DFT results

[r2SCAN with HSE06 band edges] BaAg2PdF6 [C2/m], Sr on Ag's site, in the growth that favours it most (remark: further charges may be stable): formation energy for EF in the middle of the band gap = 1.60 eV
[r2SCAN with HSE06 band edges] SrLaGa3O7 [Cmm2], interstitial H, in the growth that favours it most: formation energy for EF in the middle of the band gap = 0.27 eV
[r2SCAN with HSE06 band edges] ordered ZnSiAs0.5P1.5 [No. 5], Al_Zn, growth conditions giving the lowest defect formation energy: formation energy for EF in the middle of the band gap = 0.27 eV
[r2SCAN with HSE06 band edges] ordered Ga0.75Al0.25P [No. 121], P_Al, growth conditions giving the lowest defect formation energy: formation energy for EF in the middle of the band gap = 1.82 eV
[r2SCAN with HSE06 band edges] Cu2MgSiS4 [I-42m], Mg on Cu's site, in the growth that favours it most: formation energy for EF in the middle of the band gap = 1.27 eV
[r2SCAN with HSE06 band edges] tetragonal double perovskite Sr2GaSbO6, Vac_Ga, growth conditions giving the lowest defect formation energy: formation energy for EF in the middle of the band gap = 4.55 eV
[r2SCAN with HSE06 band edges] TbSF [No. 129], Br_S, growth conditions giving the lowest defect formation energy: formation energy for EF in the middle of the band gap = -0.86 eV
[r2SCAN+rVV10 with HSE06 band edges] smirnite (Bi2O2(TeO3)), Bi_i, growth conditions giving the lowest defect formation energy (remark: further charges may be stable): formation energy for EF in the middle of the band gap = 2.36 eV
[r2SCAN with HSE06 band edges] RhGeTe [No. 61], I_Te, growth conditions giving the lowest defect formation energy (remark: further charges may be stable): formation energy for EF in the middle of the band gap = 1.17 eV
[r2SCAN+rVV10 with HSE06 band edges] ordered GeTe0.5Se0.5 [No. 160], Vac_Ge, 3a site (0, 0, 0.17), most favorable growth conditions for the defect: formation energy for EF in the middle of the band gap = -0.48 eV
[r2SCAN+rVV10 with HSE06 band edges] TeSe2 [No. 166], N_Se, growth conditions giving the lowest defect formation energy: formation energy for EF in the middle of the band gap = 3.38 eV
[r2SCAN+rVV10 with HSE06 band edges] SrCaMgSbAs [Cmc21], Li on Sr's site, in the growth that favours it most: formation energy for EF in the middle of the band gap = 1.56 eV